Calculations on Cs₂CaCd₂Te₄ [C2/m, No. 12] with r2SCAN meta-GGA yield a frequency of the lowest Γ-point optical mode (negative values denote imaginary frequencies) of 40.24 cm-1, an average high-frequency dielectric constant of 5.298 and a direction-averaged n(0) of 2.302.
Calculations on HfPt [P4/nmm, No. 129] with HISS yield a frequency of the lowest Γ-point optical mode (negative values denote imaginary frequencies) of 65.55 cm-1.
With GGA-PBEsol, we obtain for IrAgCu₆ [P4/mmm, No. 123] a frequency of the lowest Γ-point optical mode (negative values denote imaginary frequencies) of 100.4 cm-1, a phonon resistivity ρph perpendicular to c at room temperature of 7.433 μΩ·cm, a c-axis ρe-ph at room temperature of 7.260 μΩ·cm, a λ of 0.156 and an electron MFP at room temperature of 16.48 nm.
With DFT-LDA, we obtain for Ca₂PtPd [Fm3̄m, No. 225] a frequency of the lowest Γ-point optical mode (negative values denote imaginary frequencies) of 73.62 cm-1.